Simulation summary

1. NbAu2 (space group P6/mmm): LDA (remark: without LO-TO splitting) highest-frequency Γ mode without LO–TO splitting 191 cm⁻¹
2. ordered BiSeI0.5Br0.5 (space group Pm), uniaxially strained by +1.6% along [001]: HSE06+D3 (remark: without LO-TO splitting) highest-frequency Γ mode without LO–TO splitting 182 cm⁻¹
3. ordered ZnSe0.25S0.5Te0.25 (space group Cm), +3.6% strain along the [100] axis, no transverse cell relaxation: PBEsol (remark: without LO-TO splitting) highest-frequency Γ mode without LO–TO splitting 278 cm⁻¹
4. Mg3BN3 (space group P63/m): r2SCAN (remark: without LO-TO splitting) highest-frequency Γ mode without LO–TO splitting 1004 cm⁻¹